Computed values

Within HSE06, a complex of tungsten replacing hafnium and lutetium replacing hafnium in monoclinic hafnium(IV) oxide (P2₁/c) (charge -1, spin 1, about C1 symmetry, nucleus: O with 2 Hf at 2.04 to 2.10 Å and 1 W at 2.07 Å, 2.07 Å from the atom with the most spin) is found to have a smallest-magnitude principal value of the ¹⁷O hyperfine tensor of 2.89 MHz, an oxygen-17 hyperfine interaction tensor eigenvalue with the middle absolute value of -3.30 MHz, a ¹⁷O principal hyperfine coupling constant (largest in magnitude) of 7.59 MHz and a core-polarisation term of the isotropic ¹⁷O HFCC of 2.27 MHz. A complex of hydrogen in an interstitial position and aluminum replacing hafnium in ordered Hf₀.₅Zr₀.₅O₂ (Pc) (polar orthorhombic phase, Hf and Zr in alternate (001) planes, charge +1, spin 1/2, about C1 symmetry, nucleus: O with 2 Hf at 2.06 to 2.13 Å and 1 Zr at 2.19 Å, 2.59 Å from the atom with the most spin) was studied in HSE06 (remark: a lower, rearranged state exists), where its smallest-magnitude principal value of the ¹⁷O hyperfine tensor equals 1.37 MHz, its oxygen-17 hyperfine interaction tensor eigenvalue with the middle absolute value equals 1.74 MHz, its ¹⁷O principal hyperfine coupling constant (largest in magnitude) equals -39.6 MHz and its core-polarisation term of the isotropic ¹⁷O HFCC equals 11.6 MHz.